Computed values

Within PBEsol on r2SCAN+rVV10 geometries, a vacuum-separated HfO₂ (101) slab containing 8 cation planes and constructed from the non-centrosymmetric orthorhombic structure (space group Pca2_1) (polar c axis, 1×2 supercell, 1 OH⁻ adsorbed on the positive surface and as many H⁺ on the negative surface per 73 Å² cell) (remark: not checked against measurements; includes the effect of the field from its faces' net charge) is found to have an excess energy per surface area (mean of both faces, relative to the crystal and free H2O at 0 K) of 1.569 J/m², an energy relative to the bulk monoclinic (P21/c) phase and free H2O at 0 K of 505.7 meV per cation and an energy change from the bare film (per pair of charges put on the faces, taking up H2O, negative if favorable) of -3.637 eV. the S atom at the Cu/Ta₂N coincidence interface with Cu(111) parallel to Ta-terminated trigonal Ta₂N(0001) (0.72 nm² of interface per solute atom, surface cell ratio 13:9, relative rotation 13.9°, residual Ta₂N strain -1.2% / -1.2%) was studied in r2SCAN (remark: not checked against measurements; an idealized interface, with no sites tried inside the Ta2N; the conductor would break within itself first), where its free-surface segregation energy from a substitutional site in bulk Cu (negative if bound) (solute on the Ta2N fracture surface) equals -4.43 eV.